r2SCAN run on amorphous In-Ga-Zn-O (In:Ga:Zn = 1:4:1), In atom (with a share of the trapped electrons; neighbours O at 2.14, 2.17, 2.20, 2.27 and 2.49 Å; nearest metal Ga at 2.68 Å; 2.75 Å from the defect) at interstitial H (charge -1; as a hydroxyl; nearest metals Ga at 2.5 Å, In at 2.7 Å, In at 2.8 Å, In at 3.2 Å and Ga at 3.2 Å) (remark: a learned potential made the glass; metals trap two of the electrons, and in HSE06 such forms are almost never as stable as charge +1) finished: sphere-projected s population difference for the same atom (defective minus defect-free) = 0.06
r2SCAN run on amorphous In-Zn oxide (In:Zn = 2:1), In atom (with a share of the trapped electrons; neighbours O at 2.15, 2.17, 2.35 and 2.47 Å; nearest metal Zn at 2.82 Å; 6.72 Å from the defect) at interstitial H (charge -1; as a hydroxyl; nearest metals Zn at 2.5 Å, In at 2.5 Å, Zn at 2.5 Å, In at 2.9 Å and Zn at 3.1 Å) (remark: a learned potential made the glass; it may ionize in a larger cell; metals trap two of the electrons, and in HSE06 such forms are almost never as stable as charge +1) finished: sphere-projected s population difference for the same atom (defective minus defect-free) = 0.19
r2SCAN run on amorphous In-Ga-Zn oxide (In:Ga:Zn = 3:2:1), In atom (with a share of the trapped electrons; neighbours O at 2.10, 2.16, 2.25 and 2.35 Å; nearest metal In at 2.94 Å; 1.9 Å from the defect) at an O vacancy with one H 2.4 Å away (charge -1; as H on metal; the missing O was bonded to 1 In, 1 Ga and 2 Zn; the metals nearest to the vacant site are In at 1.7 Å, In at 1.9 Å, Ga at 2.5 Å, In at 2.5 Å and In at 3.4 Å) (remark: a learned potential made the glass; it may ionize in a larger cell; metals trap two of the electrons, and in HSE06 such forms are almost never as stable as charge +1) finished: sphere-projected s population difference for the same atom (defective minus defect-free) = 0.12
r2SCAN run on amorphous In-Ga-Zn oxide (In:Ga:Zn = 3:1:1), In atom (with a share of the trapped electrons; neighbours O at 2.08, 2.11 and 2.14 Å; nearest metal In at 2.76 Å; 1.56 Å from the defect) at an O vacancy with one H 3.6 Å away (charge -1; as H on metal; the missing O was bonded to 2 In and 1 Zn; the metals nearest to the vacant site are In at 1.6 Å, In at 2.1 Å, In at 2.2 Å, Zn at 2.6 Å and Zn at 3.1 Å) (remark: a learned potential made the glass; it may ionize in a larger cell; metals trap two of the electrons, and in HSE06 such forms are almost never as stable as charge +1) finished: sphere-projected s population difference for the same atom (defective minus defect-free) = 0.16
r2SCAN run on amorphous InZnO_x (In/Zn = 1/5), Zn atom (with a share of the trapped electrons; neighbours O at 2.00, 2.04 and 2.09 Å; nearest metal Zn at 2.60 Å; 4.53 Å from the defect) at interstitial H (charge -1; as a hydroxyl; nearest metals Zn at 2.5 Å, Zn at 2.5 Å, Zn at 2.5 Å, Zn at 2.6 Å and Zn at 3.1 Å) (remark: a learned potential made the glass; it may ionize in a larger cell; metals trap two of the electrons, and in HSE06 such forms are almost never as stable as charge +1) finished: sphere-projected s population difference for the same atom (defective minus defect-free) = 0.07
r2SCAN run on amorphous In-Ga-Zn-O (In:Ga:Zn = 2:1:2), Zn atom (with a share of the trapped electrons; neighbours O at 1.97, 2.03 and 2.11 Å; nearest metal In at 2.71 Å; 2.46 Å from the defect) at an O vacancy holding one H (charge -1; as H on metal; the missing O was bonded to 1 Ga and 3 Zn; nearest metals Zn at 1.7 Å, Ga at 2.1 Å, Zn at 2.5 Å, Zn at 2.8 Å and In at 2.8 Å) (remark: a learned potential made the glass; it may ionize in a larger cell; metals trap two of the electrons, and in HSE06 such forms are almost never as stable as charge +1) finished: sphere-projected s population difference for the same atom (defective minus defect-free) = 0.06
r2SCAN run on amorphous Ga-Zn oxide (Ga:Zn = 2:1), Ga atom (with a share of the trapped electrons; neighbours O at 1.88, 1.98 and 2.03 Å; nearest metal Ga at 2.43 Å; 1.42 Å from the defect) at an O vacancy (charge 0; the missing O was bonded to 2 Ga and 1 Zn; nearest metals Ga at 1.4 Å, Ga at 1.7 Å, Zn at 2.3 Å, Ga at 3.1 Å and Ga at 3.1 Å) (remark: a learned potential made the glass) finished: sphere-projected s population difference for the same atom (defective minus defect-free) = 0.13
r2SCAN run on amorphous Ga-Zn oxide (Ga:Zn = 1:5), Zn atom (with a share of the trapped electrons; neighbours O at 2.01, 2.08 and 2.25 Å; nearest metal Zn at 2.52 Å; 2.78 Å from the defect) at interstitial H (charge -1; as a hydroxyl; nearest metals Zn at 2.5 Å, Zn at 2.5 Å, Zn at 2.8 Å, Zn at 2.9 Å and Ga at 3.0 Å) (remark: a learned potential made the glass; metals trap two of the electrons, and in HSE06 such forms are almost never as stable as charge +1; includes a lasting rearrangement of the glass) finished: sphere-projected s population difference for the same atom (defective minus defect-free) = 0.07
r2SCAN run on amorphous In-Ga-Zn oxide (In:Ga:Zn = 2:3:1), Zn atom (with a share of the trapped electrons; neighbours O at 1.95, 1.96 and 2.34 Å; nearest metal In at 2.53 Å; 0.93 Å from the defect) at an O vacancy with one H 2.9 Å away (charge -1; as H on metal; the missing O was bonded to 2 In and 2 Ga; the metals nearest to the vacant site are Zn at 0.9 Å, In at 2.2 Å, In at 2.4 Å, Ga at 2.6 Å and Zn at 3.4 Å) (remark: a learned potential made the glass; metals trap two of the electrons, and in HSE06 such forms are almost never as stable as charge +1) finished: sphere-projected s population difference for the same atom (defective minus defect-free) = 0.14
r2SCAN run on amorphous InGaO_x (In/Ga = 3/1), In atom (with a share of the trapped electrons; neighbours O at 2.11, 2.17 and 2.19 Å; nearest metal In at 2.80 Å; 3.25 Å from the defect) at interstitial H (charge -1; as a hydroxyl; nearest metals In at 2.6 Å, In at 2.6 Å, In at 3.0 Å, In at 3.0 Å and Ga at 3.2 Å) (remark: a learned potential made the glass; it may ionize in a larger cell; metals trap two of the electrons, and in HSE06 such forms are almost never as stable as charge +1; includes a lasting rearrangement of the glass) finished: sphere-projected s population difference for the same atom (defective minus defect-free) = 0.27
r2SCAN run on amorphous In-Ga-Zn oxide (In:Ga:Zn = 3:1:2), In atom (with a share of the trapped electrons; neighbours O at 2.12, 2.22 and 2.26 Å; nearest metal Zn at 3.05 Å; 1.47 Å from the defect) at an O vacancy with one H 2.8 Å away (charge -1; as H on metal; the missing O was bonded to 2 In, 1 Ga and 1 Zn; the metals nearest to the vacant site are In at 1.5 Å, In at 2.1 Å, Zn at 2.2 Å, Ga at 2.2 Å and Ga at 3.4 Å) (remark: a learned potential made the glass; metals trap two of the electrons, and in HSE06 such forms are almost never as stable as charge +1) finished: sphere-projected s population difference for the same atom (defective minus defect-free) = 0.18